Computed values

zircon-type HfSiO4, La_Hf center, N↑ − N↓ equivalent to 1 μB at q = 0 and 0 μB at q = -1
functional: HISS
remark: such values missed their lab check
vertical transition energy for radiative electron capture, initial charge state 0: 5.41 eV
vertical photoionization energy for hole emission from charge state 0: 2.80 eV

AlN, Sb_N center, N↑ − N↓ equivalent to 3 μB at q = +3 and 2 μB at q = +2
functional: r²SCAN
remark: the spin is unsure; such energies were too low in their lab check
vertical transition energy for radiative electron capture, initial charge state +3: 3.86 eV
vertical photoionization energy for hole emission from charge state +3: 1.04 eV

cubic diamond (C), N_C–H_i, N↑ − N↓ equivalent to 1 μB at q = +1 and 0 μB at q = 0
functional: r²SCAN
remark: such energies were too low in their lab check
vertical transition energy for radiative electron capture, initial charge state +1: 3.32 eV
E_opt (vertical), electron photoionization to the conduction band from charge 0: 4.36 eV
vertical photoionization energy for hole emission from charge state +1: 1.04 eV

tetragonal SrTiO3 in I4/mcm, vanadium (V, which isn't a vacancy) on Ti's site, net spin 1 μB at charge 0 and 2 μB at charge -1
functional: HISS
remark: depends on the cell's size; may include a distortion of the host itself; such values missed their lab check
vertical transition energy for radiative electron capture, initial charge state 0: 0.10 eV
E_opt (vertical), electron photoionization to the conduction band from charge -1: 2.58 eV
vertical emission energy for radiative hole capture at charge state -1: 1.48 eV
vertical photoionization energy for hole emission from charge state 0: 3.96 eV

wurtzite GaN in P63mc, In on Ga's site next to interstitial N, net spin 1 μB at charge 0 and 0 μB at charge -1
functional: HISS
remark: the pair isn't bound at some charges; such values missed their lab check
vertical transition energy for radiative electron capture, initial charge state 0: 0.08 eV
E_opt (vertical), electron photoionization to the conduction band from charge -1: 1.97 eV
vertical emission energy for radiative hole capture at charge state -1: 2.09 eV
vertical photoionization energy for hole emission from charge state 0: 3.98 eV

monoclinic HfO2, Ti_Hf–V_O, 3-fold Hf-coordinated O site, mean distance 2.08 Å, total magnetic moment 2 μB for q = 0 and 1 μB for q = -1, metastable configuration for q = -1
functional: DD-r²SCAN
remark: such values missed their lab check
vertical transition energy for radiative electron capture, initial charge state 0: 0.69 eV
E_opt (vertical), electron photoionization to the conduction band from charge -1: 2.59 eV

quartz (SiO2) in P3221, #154, Zr_Si–O_i, N↑ − N↓ equivalent to 2 μB at q = +2 and 1 μB at q = +1
functional: HSE06
remark: it has rearranged away from the named sites; such energies were too low in their lab check
vertical transition energy for radiative electron capture, initial charge state +2: 4.91 eV
vertical photoionization energy for hole emission from charge state +2: 2.91 eV

ZnSe, Pb_Zn center, N↑ − N↓ equivalent to 1 μB at q = +1 and 0 μB at q = 0
functional: DD-r²SCAN
remark: such values missed their lab check
vertical transition energy for radiative electron capture, initial charge state +1: 1.42 eV
E_opt (vertical), electron photoionization to the conduction band from charge 0: 2.07 eV
vertical emission energy for radiative hole capture at charge state 0: 0.74 eV
vertical photoionization energy for hole emission from charge state +1: 1.38 eV

monoclinic Ga2O3, Be_Ga center, Ga site in a shell of 4 O, mean radius 1.84 Å, charge states 0 and -1 with net moments of 1 μB and 0 μB respectively
functional: HSE06
remark: such energies were too low in their lab check
vertical transition energy for radiative electron capture, initial charge state 0: 1.41 eV
E_opt (vertical), electron photoionization to the conduction band from charge -1: 4.15 eV

Si, Sn_Si–C_i, N↑ − N↓ equivalent to 1 μB at q = +1 and 0 μB at q = 0
functional: r²SCAN
remark: such energies were too low in their lab check
vertical transition energy for radiative electron capture, initial charge state +1: 0.56 eV
E_opt (vertical), electron photoionization to the conduction band from charge 0: 0.72 eV
vertical photoionization energy for hole emission from charge state +1: 0.22 eV

Cu2O in Pn-3m, interstitial H, net spin 1 μB at charge 0 and 0 μB at charge -1, in a metastable form at charge 0
functional: DD-r²SCAN
remark: such values missed their lab check
vertical transition energy for radiative electron capture, initial charge state 0: 0.88 eV
vertical photoionization energy for hole emission from charge state 0: 1.26 eV

rutile (TiO2), Ir_Ti center, N↑ − N↓ equivalent to 2 μB at q = +3 and 3 μB at q = +2
functional: HSE06
remark: the spin is unsure; depends on the cell's size; such energies were too low in their lab check
vertical transition energy for radiative electron capture, initial charge state +3: 2.38 eV

3C-SiC in F-43m, F on C's site, net spin 0 μB at charge +3 and 1 μB at charge +2
functional: DD-r²SCAN
remark: such values missed their lab check
vertical transition energy for radiative electron capture, initial charge state +3: 1.13 eV
E_opt (vertical), electron photoionization to the conduction band from charge +2: 1.53 eV
vertical emission energy for radiative hole capture at charge state +2: 1.08 eV
vertical photoionization energy for hole emission from charge state +3: 1.47 eV

fluorite CaF2, V_Ca center, N↑ − N↓ equivalent to 1 μB at q = +1 and 0 μB at q = 0
functional: HISS
remark: such values missed their lab check
vertical transition energy for radiative electron capture, initial charge state +1: 4.99 eV
vertical photoionization energy for hole emission from charge state +1: 5.61 eV

hexagonal La2O3, Fe_La center, N↑ − N↓ equivalent to 4 μB at q = -1 and 3 μB at q = -2
functional: r²SCAN
remark: it has rearranged away from the named sites; the host also self-traps holes; such energies were too low in their lab check
vertical emission energy for radiative hole capture at charge state -2: 1.95 eV

ZnO, V_O–V_Zn, N↑ − N↓ equivalent to 1 μB at q = +1 and 0 μB at q = 0
functional: DD-r²SCAN
remark: such values missed their lab check
vertical transition energy for radiative electron capture, initial charge state +1: 1.41 eV
E_opt (vertical), electron photoionization to the conduction band from charge 0: 3.14 eV
vertical emission energy for radiative hole capture at charge state 0: 0.21 eV
vertical photoionization energy for hole emission from charge state +1: 1.94 eV

Ge, B_Ge–N_Ge, N↑ − N↓ equivalent to 0 μB at q = 0 and 1 μB at q = -1
functional: HSE06
remark: the pair isn't bound at some charges; such energies were too low in their lab check
vertical transition energy for radiative electron capture, initial charge state 0: 0.13 eV
E_opt (vertical), electron photoionization to the conduction band from charge -1: 0.27 eV
vertical emission energy for radiative hole capture at charge state -1: 0.52 eV
vertical photoionization energy for hole emission from charge state 0: 0.66 eV

ZnGaInO4 in P2/m, #10, Li_Zn–Li_Zn, ordered-cation model, N↑ − N↓ equivalent to 1 μB at q = -1 and 0 μB at q = -2
functional: HSE06
remark: the pair isn't bound at some charges; such energies were too low in their lab check
vertical transition energy for radiative electron capture, initial charge state -1: 0.16 eV
vertical photoionization energy for hole emission from charge state -1: 2.86 eV

GaAs, C_As–V_Ga, total spin moment of 1 μB in the -1 charge state and 2 μB in the -2 charge state, with a metastable structure in the -1 charge state
functional: DD-r²SCAN
remark: may be a broken-symmetry spin state; the pair isn't bound at some charges; such values missed their lab check
vertical transition energy for radiative electron capture, initial charge state -1: 0.80 eV
vertical photoionization energy for hole emission from charge state -1: 0.55 eV

monoclinic ZrO2 in P21/c, #14, Se_O center, O site in a shell of 3 Zr, mean radius 2.09 Å, charge states +8 and +7 with net moments of 0 μB and 1 μB respectively
functional: r²SCAN
remark: it has rearranged away from the named sites; one charge is never the lowest (negative U); an unsure charge correction; such energies were too low in their lab check
vertical transition energy for radiative electron capture, initial charge state +8: 2.06 eV

ZrHfO4 in Pc, #7, O_i center, total spin moment of 0 μB in the +2 charge state and 1 μB in the +1 charge state, with a metastable structure in the +1 charge state
functional: HISS
remark: a lower electronic state was found; one charge is never the lowest (negative U); such values missed their lab check
vertical transition energy for radiative electron capture, initial charge state +2: 0.30 eV

cubic Y2O3 in Ia-3, #206, Bi_Y center, Y site in a shell of 6 O, mean radius 2.28 Å, charge states 0 and -1 with net moments of 0 μB and 1 μB respectively
functional: DD-r²SCAN
remark: one charge is never the lowest (negative U); the host also self-traps holes; such values missed their lab check
vertical emission energy for radiative hole capture at charge state -1: 4.00 eV
vertical photoionization energy for hole emission from charge state 0: 6.62 eV

cubic BN, V_B center, N↑ − N↓ equivalent to 3 μB at q = 0 and 2 μB at q = -1
functional: HISS
remark: such values missed their lab check
vertical transition energy for radiative electron capture, initial charge state 0: 3.38 eV
E_opt (vertical), electron photoionization to the conduction band from charge -1: 4.59 eV
vertical emission energy for radiative hole capture at charge state -1: 2.06 eV
vertical photoionization energy for hole emission from charge state 0: 3.27 eV

alpha-Al2O3 in R-3c, #167, N_i center, N↑ − N↓ equivalent to 2 μB at q = +1 and 1 μB at q = 0
functional: HSE06
remark: the same atoms are lower as another defect; such energies were too low in their lab check
vertical transition energy for radiative electron capture, initial charge state +1: 3.92 eV
E_opt (vertical), electron photoionization to the conduction band from charge 0: 7.23 eV
vertical emission energy for radiative hole capture at charge state 0: 0.89 eV
vertical photoionization energy for hole emission from charge state +1: 4.20 eV

beta-Si3N4, Mg_Si–H_i, total spin moment of 1 μB in the 0 charge state and 0 μB in the -1 charge state, with a metastable structure in the -1 charge state
functional: HISS
remark: such values missed their lab check
vertical transition energy for radiative electron capture, initial charge state 0: 4.26 eV
E_opt (vertical), electron photoionization to the conduction band from charge -1: 6.22 eV
vertical emission energy for radiative hole capture at charge state -1: 0.40 eV
vertical photoionization energy for hole emission from charge state 0: 2.37 eV

bixbyite In2O3, H_i–O_i, total spin moment of 1 μB in the +2 charge state and 0 μB in the +1 charge state, with a metastable structure in the +1 charge state
functional: HSE06
remark: the pair isn't bound at some charges; such energies were too low in their lab check
vertical transition energy for radiative electron capture, initial charge state +2: 0.39 eV